DFT results

Formula; Symmetry; System; Theory; Remark; Result
CoNi2; Immm; neutral Ni vacancy, 27-atom cell; DFT-PBEsol; -; "density of states within about 0.4 eV of the Fermi level 1.180 states/eV per atom; spin polarisation near the Fermi level -64.59 %; net spin moment of the cell 25.74 μB; largest spin moment on one atom 1.807 μB"
Y₄ScP₅; I4/m, no. 87; neutral P self-interstitial, 30 atoms per supercell; DFT (r2SCAN); -; density of states within about 0.4 eV of the Fermi level 0.156 states/eV per atom
Y₇RuI₁₂; R3̄, no. 148; -; optB88-vdW; -; density of states within about 0.4 eV of the Fermi level 0.488 states/eV per atom
Nb5Te4; I4/m; Zn substituting for Nb (12-fold site), 1 in 25; hybrid DFT (HSE06); -; density of states within about 0.4 eV of the Fermi level 0.312 states/eV per atom
CoNi₂Sn₄; R3̄m, no. 166; -; WC; -; density of states within about 0.4 eV of the Fermi level 0.569 states/eV per atom
ordered Zr₄PtIn₀.₅Ga₂.₅; I4/mmm, no. 139; -; DFT-PBEsol; -; "density of states within about 0.4 eV of the Fermi level 0.666 states/eV per atom; shear modulus (Hill average) 51.65 GPa; Young's modulus (Hill average) 135.8 GPa; highest zone-centre vibration of the computed cell 255.8 cm⁻¹; energy of mixing from Zr4PtIn3 and Zr4PtGa3 in the P4/mmm structure 5.822 meV/atom; Poisson's ratio (Hill average) 0.315"
C15 TaCr₂; -; Li incorporated on the Cr sublattice, 25% Li substitution; rSCAN; -; density of states within about 0.4 eV of the Fermi level 0.885 states/eV per atom
Ca₂Pd₃AgSb₄; P4̄m2, no. 115; neutral vacant Ca site, 30 atoms per supercell; DFT-PBEsol; -; density of states within about 0.4 eV of the Fermi level 0.444 states/eV per atom
La₈Si₅As; I4̄, no. 82; neutral vacant La site (site 2 of 2), 28 atoms per supercell; hybrid DFT (HSE06); doubtful: the average over energy may be far from the value at the Fermi level itself, and can even change the other way; density of states within about 0.4 eV of the Fermi level 0.400 states/eV per atom
La₅Si₃O; Fmmm, no. 69; N incorporated on the O sublattice, 1 out of 4; hybrid DFT (HSE06); doubtful: the cells may differ in a second way, such as a distortion that only some of them made, so their differences needn't come from the stated change; density of states within about 0.4 eV of the Fermi level 0.594 states/eV per atom
Pt₈In₂P; Cmmm, no. 65; Sn incorporated on the In sublattice, 1 out of 6; HISS; -; density of states within about 0.4 eV of the Fermi level 0.288 states/eV per atom
WV2O6; P42/mnm; Ta substituting for W, 1 in 4; OFR2; -; "density of states within about 0.4 eV of the Fermi level 0.388 states/eV per atom; spin polarisation near the Fermi level 92.88 %; net spin moment of the cell 15 μB; largest spin moment on one atom 1.736 μB"
Y₂Ni₃Cu; P6₃/mmc, no. 194; neutral antisite Cu on the Y sublattice, 36 atoms per supercell; vdW-DF2; -; density of states within about 0.4 eV of the Fermi level 0.593 states/eV per atom
V₂W₃C₂N₃; P3m1, no. 156; -; DFT (r2SCAN); -; density of states within about 0.4 eV of the Fermi level 0.232 states/eV per atom
Ba₄GaGe₇; P6̄m2, no. 187; -; hybrid DFT (HSE06); -; "density of states within about 0.4 eV of the Fermi level 0.459 states/eV per atom; highest zone-centre vibration of the computed cell 221.7 cm⁻¹"
HfTa₅N₆; P3̄m1, no. 164; -; r2SCAN+D3(BJ)-ATM; -; density of states within about 0.4 eV of the Fermi level 0.292 states/eV per atom